Calculated properties

cubic KRbTeZn in F-43m by PET-MAD-S 1.6 (machine-learned potential) => polycrystalline longitudinal elastic wave velocity vl 2.766 km/s, transverse elastic wave velocity in the polycrystal 1.543 km/s, θD from elastic constants 152.9 K
Ni5Sn in R32, spins alternating (10-10) planes by TM (remark: doubtful: it includes the strain energy of another functional's geometry) => E − E(FM start) 0.49 meV per Ni atom
WZ gallium arsenide, +1.8% shear strain between [0001] and [1-100] by DFT-PBEsol => average electron effective mass 0.03 m_e; vs experiment: unstrained GaAs (phase not stated): electron mass 0.067 m_e (isotropic)
tetragonal Nb3NiRu4 in I4/mmm by DFT-PBEsol => bulk modulus B0 254 GPa
orthorhombic LaLu2NbO7 in Cmcm by DFT-r2SCAN => unit cell dimension a 10.51 angstrom, cell parameter along the b axis 7.393 angstrom, lattice parameter c 7.518 angstrom, density 7.890 g/cm^3, ⟨dNN⟩ 2.083 angstrom
Pb4SSeTe2 in Imma, Imma order with 46% unlike pairs by DFT-PBEsol => calculated band gap 0.38 eV
SrLaRu2Ge2 in P4mm by DFT-r2SCAN => volume 22.7 Å^3/atom
hexagonal CHfMn in P-62m, -0.8% biaxial strain in the (0001) plane by DFT-r2SCAN => volume 10.9 Å^3/atom
tetragonal ordered Mg0.5Hg0.5GeP2 in I-4, +1.2% uniaxial strain along [001] by LAK => calculated band gap 1.77 eV
Fe2CrCSn in P4/mmm by MACE-MPA-0 (machine-learned potential) => volume 12.0 Å^3/atom
SrNbSe3 in Pm-3m by rSCAN => volume 26.2 Å^3/atom
monoclinic Mn2TiV6 in C2/m by rVV10 => density of states N(E) averaged over approximately EF ± 0.2 eV 1.016 states/eV per atom
tetragonal Ga4ScTa2 in I4/mmm by SevenNet-l3i5 (machine-learned potential) => volume 17.8 Å^3/atom
rhombohedral CaIn2Ni4Sn in R-3m by v2-sregTM => density of states N(E) averaged over approximately EF ± 0.2 eV 0.518 states/eV per atom
tetragonal CuTaTi2 in I4/mmm by PET-OMat-S (machine-learned potential) => bulk modulus B0 136 GPa
monoclinic PtSSe3Sn in Pm by rVV10 => wavenumber of the lowest-lying optical phonon at the Brillouin zone centre (negative if imaginary) 82.59 1/cm
triclinic BaHSb in P1 by DFT-r2SCAN (remark: doubtful: it includes the strain energy of another functional's geometry) => formation energy from the elements -0.78 eV/atom
rhombohedral F6GaSc in R-3 by GW (G0W0@r2SCAN) => calculated smallest valence-to-conduction band gap at the same k-point 11.33 eV
tetragonal BaLa4Sr4 in I4/mmm by DFT-PBEsol => bulk modulus B0 18 GPa
trigonal BaIrO6Si in P312 by DFT-PBEsol => net spin moment 0.14 Bohr magnetons per atom
trigonal CrO6RuTl in P-31m by TM (remark: doubtful: it includes the strain energy of another functional's geometry) => formation energy from the elements -1.19 eV/atom
tetragonal AsAu5V in P4/mmm by DFT-r2SCAN (remark: not the ground state) => volume 18.5 Å^3/atom
trigonal ordered Hf0.5Ti1.5CSe in P3m1 by LAK (remark: doubtful: it includes the strain energy of another functional's geometry) => formation energy from the elements -1.11 eV/atom
Fe5PtCoNi3 in P4mm, +0.8% biaxial strain in the (001) plane by MGGAC => density of states N(E) averaged over approximately EF ± 0.2 eV 0.646 states/eV per atom, spin polarization near EF -61.32 %, largest single-site spin moment (m_max) 3.061 μB
monoclinic Co3MnPt2 in C2/m, -0.75% uniaxial strain along [010] by DFT-r2SCAN => net spin moment 1.76 Bohr magnetons per atom
trigonal NbS8SnTi2 in P3m1 by rVV10 (remark: without LO-TO splitting) => top zone-centre optical mode 367 1/cm
triclinic C16H24Cl2N2O4 in P-1, +2% biaxial strain in the (001) plane, other dimensions held by HISS => calculated band gap 2.96 eV
RbAlS2 in C2/c by DFT-HSE06 => calculated band gap 4.38 eV
trigonal MoNbS8W2 in P3m1, +1.2% uniaxial strain along [1-100] by rev-vdW-DF2 => density of states N(E) averaged over approximately EF ± 0.4 eV 0.201 states/eV per atom
normal spinel magnesium aluminate, +1.5% uniaxial strain along [111] by DFT-r2SCAN => reflectivity at 589 nm 6.567 %, index of refraction n for 589 nm light 1.689, imaginary refractive index (589 nm) 0.000, index of refraction n for 193 nm light 1.950, imaginary refractive index (193 nm) 0.145; vs experiment: unstrained MgAl2O4 (spinel, Fd-3m): refractive index 1.71 (at 589 nm, natural gemstone)
tetragonal MoPd7 in I4/mmm, -1.5% biaxial strain in the (100) plane by DFT-r2SCAN => lattice parameter c 15.28 angstrom, density 11.87 g/cm^3, ⟨dNN⟩ 2.689 angstrom, shortest Pd–X distance (X in the first shell) 2.668 angstrom, distance from palladium to the furthest atom in its first coordination sphere 2.818 angstrom, out-of-plane strain ε⊥ for the (100) orientation 1.799 %
fcc iridium in Fm-3m, -3% biaxial strain in the (110) plane by DFT-r2SCAN => density of states N(E) averaged over approximately EF ± 0.2 eV 0.857 states/eV per atom, average electron speed at the Fermi level 8.217 10⁵ m/s, strain-induced change in total energy 69.58 meV/atom, mean in-plane stress σ∥ (positive = tensile) -27.11 GPa